Simulation summary

* PbCaFeBiO6 (F-43m), on the lattice of PbCaFeNbO6: DFT-PBE mean distance to the nearest neighbour 2.082 Å, mean distance from the Bi site to its 6 nearest neighbours 2.139 Å
* hexagonal-diamond Ge: DFT-PBE lowest optical phonon at the zone centre (negative if imaginary) 51.75 cm⁻¹
* Fe-Rh-Ir compound Fe5Rh4Ir (P4/m, tetragonal): DFT-PBE density of states within about 0.2 eV of the Fermi level 0.967 states/eV per atom, spin polarisation near the Fermi level -77.50 %, largest spin moment on one atom 3.265 μB
* magnesium zinc sulfide (Mg6ZnS7) (R-3m, rhombohedral), biaxial ε_∥ = -2.25%, (0001) plane: DFT-PBE (remark: doubtful) hole mass (harmonic mean over directions) 0.923 m_e
* Ti2Cl3Br3, 2D slab, isotropic in-plane strain of +0.5%: DFT-PBEsol mean distance to the nearest neighbour 2.436 Å, height between the outermost atoms 3.047 Å, shortest distance from Ti to its first shell of neighbours 2.364 Å, longest distance from Ti to its first shell of neighbours 2.584 Å
* TaAs (P-6m2): DFT-PBE density 12.05 g/cm³, mean distance to the nearest neighbour 2.632 Å, lattice constant a 3.417 Å, lattice constant c 3.486 Å, mean distance from the As site to its 6 nearest neighbours 2.632 Å
* CuPt-ordered Ga2PAs (R3m): DFT-PBE hole mass (harmonic mean over directions) 0.117 m_e
* indium gallium nitride (InGa2N3) (P3m1, trigonal): DFT-PBEsol (remark: doubtful: the differences between the cells may be largely numerical noise or rounding) mean electron effective mass 0.08 m_e
* CdHgSeTe (Pmm2), -3% biaxial strain in the (001) plane: DFT-PBE energy relative to the unstrained cell 7.817 meV/atom, mean in-plane stress, positive in tension -1.250 GPa
* Sn2SSe3, sheet: PBE+D3(BJ) mean distance to the nearest neighbour 2.661 Å, height between the outermost atoms 9.100 Å, lattice constant a 3.787 Å, lattice constant b 6.552 Å, mean distance from the Sn site to its 6 nearest neighbours 2.690 Å
* barium europium titanium oxide (BaEuTi2O6) (P4/mmm, tetragonal): DFT-PBEsol volume 12 Å³/atom
* Ba2ZrPbO6 (Fm-3m), -3% biaxial strain in the (001) plane: DFT-PBEsol (remark: doubtful) hole mass (harmonic mean over directions) 1.219 m_e
* MoSiC2 (P3m1, trigonal), biaxial ε_∥ = +3%, (11-20) plane: DFT-PBEsol lattice constant a 3.153 Å, lattice constant c 16.96 Å, density 5.193 g/cm³, mean distance to the nearest neighbour 1.938 Å, shortest distance from Si to its first shell of neighbours 1.889 Å, longest distance from Si to its first shell of neighbours 1.981 Å
* Sn2SSe (Fd-3m, cubic): DFT-PBEsol (remark: doubtful: it includes the strain energy of another functional's geometry) energy relative to the R-3m order -0.007 meV/atom
* BiSb3Se2Te4 (Imm2): MACE-MPA-0 (machine-learned potential) volume 31 Å³/atom
* double perovskite Ba2MgTeO6, cell parameters taken from MgPb2TeO6: HSE06@PBE computed smallest direct gap 3.857 eV